Simulation summary

crystal	symmetry	system	method	calculated bandgap [eV]	experiment
CoAg	P-6m2, #187	-	DFT (PBE)	0.0	-
YScO3 (yttrium scandate)	P3m1, #156	(11-20) facet, 3.5 Å thick layer	DFT (PBEsol)	3.2	YScO3 (amorphous): band gap 6.0 eV (film)